underdense amorphous InGaZnO4 of density 5.24 g/cm³, O atom (neighbours Ga at 1.82 Å (which has 4 O), Zn at 2.09 Å (5 O), In at 2.15 Å (4 O); 3.84 Å from the defect) at interstitial H (charge -1; as H on metal; nearest metals In at 1.9 Å, In at 2.1 Å, Ga at 3.1 Å, Zn at 3.3 Å and Zn at 3.5 Å) | r²SCAN (remark: not checked against measurements; a learned potential made the glass; usually not the lowest form at this charge; without the cell's charged background, about 0.2 eV higher per unit of positive charge; with the core hole its sign may differ) | initial-state O 1s binding-energy shift (relative to its element's mean in the defect-free film): -0.45 eV | initial-state O 1s binding-energy shift (relative to the same atom without the defect): -0.62 eV